Calculated properties

PdSeO3 (space group P21/m)
functional: r²SCAN+rVV10 and r²SCAN
dominant Raman mode frequency: 280 cm^-1
strongest Raman peak area as % of total spectral area: 29
Raman scattering efficiency of the most intense mode: 1100 ×10⁻⁹ per cm per sr
total Raman scattering efficiency: 3900 ×10⁻⁹ per cm per sr
mean ε∞: 4.82

SrMg3(CO3)4 (space group R32)
functional: r2SCAN meta-GGA
dominant Raman mode frequency: 1127 cm^-1
strongest Raman peak area as % of total spectral area: 40
Raman scattering efficiency of the most intense mode: 35 ×10⁻⁹ per cm per sr
total Raman scattering efficiency: 86 ×10⁻⁹ per cm per sr
mean ε∞: 2.63

NaY3SiS7 (space group P63)
functional: r2SCAN meta-GGA
dominant Raman mode frequency: 396 cm^-1
strongest Raman peak area as % of total spectral area: 27
Raman scattering efficiency of the most intense mode: 360 ×10⁻⁹ per cm per sr
total Raman scattering efficiency: 1300 ×10⁻⁹ per cm per sr
mean ε∞: 6.27

ScGa₇N₈ (space group Cm)
functional: r2SCAN meta-GGA
dominant Raman mode frequency: 711 cm^-1
strongest Raman peak area as % of total spectral area: 11
Raman scattering efficiency of the most intense mode: 28 ×10⁻⁹ per cm per sr
total Raman scattering efficiency: 270 ×10⁻⁹ per cm per sr
mean ε∞: 5.61

Al₂CS (space group P-4m2)
functional: r2SCAN meta-GGA
dominant Raman mode frequency: 237 cm^-1
strongest Raman peak area as % of total spectral area: 52
Raman scattering efficiency of the most intense mode: 110 ×10⁻⁹ per cm per sr
total Raman scattering efficiency: 200 ×10⁻⁹ per cm per sr
mean ε∞: 6.27

BaAlGeH (space group P3m1)
functional: r2SCAN meta-GGA
dominant Raman mode frequency: 227 cm^-1
strongest Raman peak area as % of total spectral area: 38
Raman scattering efficiency of the most intense mode: 5600 ×10⁻⁹ per cm per sr
total Raman scattering efficiency: 15000 ×10⁻⁹ per cm per sr
mean ε∞: 12.33

hcp Ru (space group P63/mmc)
functional: r2SCAN meta-GGA
dominant Raman mode frequency: 198 cm^-1

Hf3O3N2 (space group Cm)
functional: r2SCAN meta-GGA
dominant Raman mode frequency: 679 cm^-1
strongest Raman peak area as % of total spectral area: 15
Raman scattering efficiency of the most intense mode: 160 ×10⁻⁹ per cm per sr
total Raman scattering efficiency: 1100 ×10⁻⁹ per cm per sr
mean ε∞: 5.04

SrGaGeH (space group P3m1)
functional: r2SCAN meta-GGA
dominant Raman mode frequency: 250 cm^-1
strongest Raman peak area as % of total spectral area: 73
Raman scattering efficiency of the most intense mode: 10000 ×10⁻⁹ per cm per sr
total Raman scattering efficiency: 14000 ×10⁻⁹ per cm per sr
mean ε∞: 13.41

MgGaAlTe₄ (space group I-4)
functional: r²SCAN+rVV10 and r²SCAN
dominant Raman mode frequency: 100 cm^-1
strongest Raman peak area as % of total spectral area: 44
Raman scattering efficiency of the most intense mode: 4400 ×10⁻⁹ per cm per sr
total Raman scattering efficiency: 10000 ×10⁻⁹ per cm per sr
mean ε∞: 7.08

Ca₄OCl₆ (space group P6₃mc)
functional: r2SCAN meta-GGA
dominant Raman mode frequency: 416 cm^-1
strongest Raman peak area as % of total spectral area: 12
Raman scattering efficiency of the most intense mode: 7.7 ×10⁻⁹ per cm per sr
total Raman scattering efficiency: 64 ×10⁻⁹ per cm per sr
mean ε∞: 3.09

AgZnAsS₃ (space group Cc)
functional: r2SCAN meta-GGA
dominant Raman mode frequency: 372 cm^-1
strongest Raman peak area as % of total spectral area: 21
Raman scattering efficiency of the most intense mode: 3000 ×10⁻⁹ per cm per sr
total Raman scattering efficiency: 14000 ×10⁻⁹ per cm per sr
mean ε∞: 7.36

NaHg₂O₂I (space group P6₂22)
functional: r2SCAN meta-GGA
dominant Raman mode frequency: 438 cm^-1
strongest Raman peak area as % of total spectral area: 88
Raman scattering efficiency of the most intense mode: 1400 ×10⁻⁹ per cm per sr
total Raman scattering efficiency: 1500 ×10⁻⁹ per cm per sr
mean ε∞: 4.85

Na2TiF6 (space group P321)
functional: r2SCAN meta-GGA
dominant Raman mode frequency: 599 cm^-1
strongest Raman peak area as % of total spectral area: 42
Raman scattering efficiency of the most intense mode: 38 ×10⁻⁹ per cm per sr
total Raman scattering efficiency: 90 ×10⁻⁹ per cm per sr
mean ε∞: 2.06

Al₂SnO₄ (space group Ama2)
functional: r2SCAN meta-GGA
dominant Raman mode frequency: 107 cm^-1
strongest Raman peak area as % of total spectral area: 38
Raman scattering efficiency of the most intense mode: 120 ×10⁻⁹ per cm per sr
total Raman scattering efficiency: 310 ×10⁻⁹ per cm per sr
mean ε∞: 3.46

BeP₂ (space group P4₁2₁2)
functional: r2SCAN meta-GGA
dominant Raman mode frequency: 424 cm^-1
strongest Raman peak area as % of total spectral area: 32
Raman scattering efficiency of the most intense mode: 1700 ×10⁻⁹ per cm per sr
total Raman scattering efficiency: 5300 ×10⁻⁹ per cm per sr
mean ε∞: 8.46